Crystal  Case  Functional  Remark  Result
the gas-phase dissociative ionization e⁻ + IrCp(vtms)(CO) → Ir(vtms)(CO) + Cp⁺ + 2 e⁻  vtms: vinyltrimethylsilane  ωB97M-V//ωB97X-D3(BJ)  not checked against measurements  thermodynamic energy threshold E_thr at 0 K 12.34 eV
one Pb atom on a free-standing octahedral (1T) HfSe₂ monolayer missing one Se atom from the upper face and a nearest Se atom from the lower face  where the atom settles on the sheet  r2SCAN+rVV10  this method missed its lab check  absolute out-of-plane displacement from the sheet mid-plane 2.32 Å
dissociation of adsorbed CH₃CH₂I into CH₂CH₂I* and H* on Ru(0001) carrying 0.6 p-cymene per nm²  1.59 nm² cell, cymene: p-cymene  harmonic transition-state theory on RPBE//rev-vdW-DF2  the saddle is mainly another motion than the bond's breaking; may be too fast, as any rise to the separated fragments isn't counted; a reactant or product has no intact minimum; further bonds break past the saddle  log10 of the forward rate constant in s⁻¹ at 200 °C 11.7; log10 of the forward rate constant in s⁻¹ at 300 °C 11.9; log10 of the forward rate constant in s⁻¹ at 400 °C 12.1
vacancy-compensated Eu-doped Pca2₁ ZrO₂, Eu on 6.25% of cation sites and vacancies on 1.56% of O sites  fully relaxed, single Zr₃₀Eu₂O₆₃ SQS  HSE06 on r2SCAN+rVV10 geometries  not checked against measurements; 4f levels left out  calculated energy band gap (counting any defect levels) 5.07 eV